Calculated properties

* Si (silicon), nearest-neighbor Se_Si–Nᵢ pair, most stable configuration of each charge state: r2SCAN relaxation volume in charge state +1 with the Fermi level at the valence band maximum 15.2 Å^3, relaxation volume of the defect with charge +1, electron chemical potential at the CBM 12.4 Å^3, lower bound over defect orientations of the formation energy change per unit tensile biaxial strain in the (001) plane, charge +1, Fermi level at VBM -152 meV/%, biaxial strain coefficient of the defect formation energy ((001) plane, tensile positive), highest value over all orientations, charge state +1, Fermi energy at the valence-band edge -45 meV/%, lowest slope of formation energy vs. tensile strain among defect orientations, uniaxial stress along [110], charge +1, Fermi level at the valence band maximum -136 meV/%, formation energy change per unit tensile strain under [110] uniaxial stress, highest value over orientations, q = +1, E_F at the valence band maximum 9 meV/%
* reaction Cu(hfac)(cod)* → Cu(cyclo[CCH2CH2CHCHCH2CH2CH])(hfac)* + H* on Al-terminated θ-CuAl2(001) precovered with 13.7 H per nm², 1.83 nm² cell, cod: 1,5-cyclooctadiene, hfac: hexafluoroacetylacetonate: harmonic transition-state theory on optB88-vdW//rev-vdW-DF2 (remark: the same calculation in rev-vdW-DF2 missed its lab check on clean surfaces' barriers; the surface itself rearranges; the layer rearranges into a higher form than its reference, and a lower one may exist; an adsorbed state may be short-lived; it may split as it lands; the barrier may be too high, as the path starts above the reactants' lowest state; may include a further rebuilding of the surface; a lower path, on which other bonds change too, may exist; may be too fast, as any rise to the separated fragments isn't counted) base-10 logarithm of the forward reaction rate constant in s⁻¹ at 200 °C -15.0, base-10 logarithm of the forward reaction rate constant in s⁻¹ at 300 °C -10.2, base-10 logarithm of the forward reaction rate constant in s⁻¹ at 400 °C -6.8
* As₂Se₃ in non-crystalline form, reaction Se-Se + H2 → Se-H + H-Se of one molecule with one Se-Se bond, bond length 2.36 Å at one typical site, Se under attack bonded to 1 Se and 1 As, leaving Se to 1 Se and 1 As, inclined 97° to the bond: transition-state theory on r2SCAN+rVV10 (remark: not checked against measurements; a learned potential made the glass; other bonds change too; no tunnelling or back reaction) common logarithm of the preexponential factor A in s⁻¹ (T = 900 °C, zero-point contribution included) 12.0
* Ge(111), with one H on each top Ge atom, after adsorbing 0.8 O per nm², removal of one surface atom as Ge(g), 1.25 nm² cell: HSE06//r2SCAN+rVV10 (remark: not checked against measurements; an upper bound) lowest removal energy found among the sites, with any ligands supplied by the surface 5.85 eV
* clean GaN (10-10) facet, reaction PH3(g) → PH2* + H* (dissociative adsorption; PH2 goes to the Ga atom and H to the N atom) at two bonded surface atoms (bare Ga and bare N), lateral cell area of 1.32 nm²: transition-state theory on rev-vdW-DF2//r2SCAN+rVV10 (remark: r2SCAN+rVV10 missed its lab check on barriers) log10 of the gas-surface reaction rate in s⁻¹ per free site at a reactant gas pressure of 1 Torr and 700 °C 3.2, log10 of the gas-surface reaction rate in s⁻¹ per free site at a reactant gas pressure of 1 Torr and 900 °C 3.2, log10 of the gas-surface reaction rate in s⁻¹ per free site at a reactant gas pressure of 1 Torr and 1100 °C 3.3, common logarithm of the rate constant in s⁻¹ for the adsorbed reactant to cross the barrier at 700 °C 9.4, common logarithm of the rate constant in s⁻¹ for the adsorbed reactant to cross the barrier at 900 °C 10.0, common logarithm of the rate constant in s⁻¹ for the adsorbed reactant to cross the barrier at 1100 °C 10.5
* amorphous Ga-Zn oxide (Ga:Zn = 1:5), Zn atom (bonded to 4 O; 3.30 Å from the defect) at an O vacancy holding two H (charge 0; as two H on metals; the missing O was bonded to 1 Ga and 3 Zn; nearest metals Ga at 1.6 Å, Zn at 2.1 Å, Zn at 2.2 Å, Zn at 3.0 Å and Zn at 3.5 Å): LAK on r2SCAN geometries (remark: such values missed their lab check; a learned potential made the glass; includes a lasting rearrangement of the glass) nuclear quadrupole coupling constant C_Q of ⁶⁷Zn 28.6 MHz
* amorphous SiO2 with 4.1 F per nm², ligand transfer F* + BBr3 → Br* + BFBr2, which hands Br to a top Si atom (originally bonded to 3 O and 1 F), 1.45 nm² cell: transition-state theory on RPBE//r2SCAN+rVV10 (remark: r2SCAN+rVV10 missed its lab check on barriers; one patch of a glass that a learned potential made; the surface is metastable, as it has a lower form) log10 of the rate of passing over the activation barrier in s⁻¹ per available site, gas reactant at 1 Torr, 150 °C -22.1, log10 of the rate of passing over the activation barrier in s⁻¹ per available site, gas reactant at 1 Torr, 250 °C -17.8, log10 of the rate of passing over the activation barrier in s⁻¹ per available site, gas reactant at 1 Torr, 350 °C -14.9
* reaction Hf(N(CH3)2)2CpN* + H* → Hf(N(CH3)2)CpN* + HN(CH3)2* on Hf/N-terminated HfN(100): harmonic transition-state theory on optB88-vdW//rev-vdW-DF2 (remark: the same calculation in rev-vdW-DF2 missed its lab check on barriers; a much lower path may exist) log10(k_f/s⁻¹) at 200 °C, per site at unit coverages -9.7, log10(k_f/s⁻¹) at 300 °C, per site at unit coverages -5.6, log10(k_f/s⁻¹) at 400 °C, per site at unit coverages -2.8, log10(k_rev/s⁻¹) at 300 °C, per site at unit coverages -2.1
* cubic Zr₃Al [No. 221], anti-site disordering, LRO parameter 0.74, ordered = 1, random = 0: LDA on PBEsol geometries electronic density of states at the Fermi energy, N(E_F) 0.95 states/(eV atom), E − E_perfect per atom 0.074 eV per atom
* gaseous SnH, name: tin monohydride: binary-encounter-Bethe (BEB) theory on G0W0 levels//ωB97X-D3(BJ) (remark: not checked against measurements) 50 eV total electron ionisation (EI) cross-section 5.92 Å², 70 eV total electron ionisation (EI) cross-section 5.51 Å², 100 eV total electron ionisation (EI) cross-section 4.81 Å², 200 eV total electron ionisation (EI) cross-section 3.29 Å², 500 eV total electron ionisation (EI) cross-section 1.72 Å², 1000 eV total electron ionisation (EI) cross-section 0.998 Å²
* elimination of one CH₃CH(CH₂)CH₃ ligand from surface-bound Al(CH₃CH(CH₂)CH₃)2(cyclopentadienyl), leaving Al(CH₃CH(CH₂)CH₃)(cyclopentadienyl)* and CH₃CH(CH₂)CH₃* on the Al-terminated (100) face of NiAl: optB88-vdW//rev-vdW-DF2 (remark: this method puts whole depositions too far uphill; a bond is so stretched that an adsorbate may be little more than its pieces; an adsorbate's ring lies on the surface, and has nearly left its metal) ΔE of reaction with adsorbates at infinite separation -0.47 eV
* bare W(110), O atom (bonded to H and S) of intact adsorbed MeSO3H, coverage 0.88 per nm²: r2SCAN ΔSCF on r2SCAN+rVV10 geometries (remark: its lab check passed, but had no case like this; at best metastable, as a reacted form is lower) O 1s core-level binding energy (CLBE, Fermi-level reference, aligned to one measured peak) 533.21 eV
* GaF₃(01-12) at its fivefold site, ligand transfer F* + GeCl4 → Cl* + GeFCl3, which hands Cl to a top Ga atom (originally bonded to 5 F), A = 2.01 nm² per surface cell: ωB97M-V//r2SCAN+rVV10 (remark: not checked against measurements) E_ads before reaction (negative = bound) -0.75 eV, energy of the adsorbed product state with respect to the separated reactants -0.81 eV
* cleavage of SiH₂I₂* into SiHI₂* and H* on the (111) face of Ni/Si-terminated NiSi predosed with 1.3 iPr-amd per square nanometre, 1.54 nm² cell, iPr-amd: N,N'-diisopropylacetamidinate: rev-vdW-DF2 TS Si···H distance (bond cleavage) 1.59 Å, imaginary frequency of the transition state (magnitude, rigid slab) 40 cm-1, net QTAIM charge on the adsorbate in the transition state -0.15 e, zero-point vibrational energy correction to the forward reaction barrier -0.05 eV
* CH₃CH(CH₂)NCHCNC(CH₃)CH₃ on Co/Si-terminated CoSi₂(110): RPBE//rev-vdW-DF2 (remark: the same calculation in rev-vdW-DF2 missed its lab check) ΔE_form with CH₄, NH₃ and H₂ gases as the energy reference 10.10 eV
* a-In-Ga-O (cation ratio In:Ga = 1:5), Ga atom (with a share of the trapped electrons; neighbours O at 1.90, 1.92 and 1.98 Å; nearest metal Ga at 2.54 Å; 2.54 Å from the defect) at interstitial H (charge -1; as a hydroxyl; nearest metals Ga at 2.4 Å, Ga at 2.5 Å, Ga at 2.5 Å, Ga at 2.7 Å and Ga at 2.8 Å): r2SCAN ΔSCF (remark: not checked against measurements; a learned potential made the glass; metals trap two of the electrons, and in HSE06 such forms are almost never as stable as charge +1; without the cell's charged background, about 0.2 eV higher per unit of positive charge) ΔE_B(Ga 2p) with respect to the pristine-film Ga average -0.37 eV
* 2H-WS2 (P63/mmc) with Se on 6.25% of the S sites (2.3×10²¹ cm⁻³), bulk layered crystal, periodic array of neutral dopants, at the undoped r2SCAN+rVV10 lattice, no spin-orbit coupling: HSE06 on r2SCAN+rVV10 geometries (remark: not checked against measurements) conduction band velocity renormalization v/v_undoped at the nominal Fermi level for one electron per dopant (corrected for Brillouin-zone folding) 1.04, Bloch spectral weight of the unfolded CB where E_F would lie if each dopant donated one electron 99 %, Se contribution to the conduction band at the energy reached by filling it with one electron per dopant 2.9 %, replaced-atom character of the undoped conduction band at the energy corresponding to a filling of one electron per dopant 2.6 %
* Si₄O₅N₂ film on the Si(001) substrate, Si atom (bonded to 2 O at 1.64 to 1.65 Å and 2 Si at 2.28 to 2.32 Å; bonded to the added O; 1.2 Å into the Si from the interface) at interstitial O (charge 0; 0.5 Å into the Si from the interface) in a stack: PBEsol ΔSCF on HSE06 geometries (remark: atoms' shifts narrowly missed their lab check; one small model of the interface; the frozen core made Si's shifts 12% too large in test molecules) defect-induced shift in the Si 2p binding energy of the same atom 0.62 eV, initial-state contribution to the Si 2p core-level shift relative to the same atom without the defect 0.38 eV, contribution of final-state screening to the silicon 2p XPS shift compared with the same atom without the defect 0.24 eV
* Zr substituting for one Cu atom at a depth of 4.1 Å in Cu(111): rev-vdW-DF2 (remark: this method missed its lab check on pure metals) substitutional energy of Zr at the Cu site (μ_Zr and μ_Cu from the pure solids) 0.47 eV
* O(Al)2 dangling-bond defect near the a-Al₂O₃/ML-WSe₂ interface, 1.3 Å into the amorphous Al2O3 from interface 1, total charge 0, reaction: O-H + H′2 → O-H′ + HH′: r2SCAN+rVV10 (remark: one path at one site in one model; only H's modes are counted; not checked against measurements) zero-point energy contribution to the forward reaction barrier for hydrogen (¹H) -0.111 eV, ΔZPE of the forward barrier for D -0.079 eV, zero-point energy correction to the reverse barrier for hydrogen -0.111 eV, zero-point vibrational energy correction to the reverse activation barrier, deuterium isotope -0.078 eV, zero-point energy of the products minus that of the reactants, with hydrogen 0.000 eV, zero-point vibrational energy (ZPVE) correction to the energy of reaction, deuterium case 0.000 eV
* adsorbed CpHf(NMe2)3 on an adsorbate-free Mo(110) surface, adsorbed as the whole molecule, 0.89 per square nanometre: r2SCAN+rVV10 (remark: partly dissociated, with a bond stretched by over 18%) adsorbate net charge from Bader analysis -1.13 e, ΔΦ_ads -1.39 eV
* Cl_O-substituted α-Ga₂O₃ (R-3c) at an Cl fraction of 1.04% on the O site, 6.5×10²⁰ cm⁻³, periodic neutral impurities, r2SCAN lattice of the undoped host, spin-orbit coupling neglected: r2SCAN (remark: not checked against measurements) folding-corrected band slope dE/dk at the Fermi surface relative to the undoped band's 1, spectral weight of the unfolded band at the Fermi surface 99 %, Cl character of the band at the Fermi surface 0.5 %, band weight on replaced host atom (undoped, at FS) 0.5 %
* a shorted capacitor of wurtzite Zn0.67Mg0.33O (0001) between Ta(110) electrodes, 8 cation planes thick, ordered alloy with zigzag chains of the rarer cation, bcc Ta strained to fit the film, single domain: r2SCAN+rVV10 (remark: not checked against measurements; an interface reacted) mid-film ε_⊥ (vs. bulk clamped to the film's in-plane lattice) 0.0 %
* AlAs (aluminum arsenide), Ge_As center, net charge: +1, number of unpaired electrons: 2: r2SCAN (remark: rough, as its electronic state depends on the k-points) shortest Ge–Al interatomic distance 2.44 Å, interatomic distance r between Ge and its 2nd–4th closest Al atoms 2.52 Å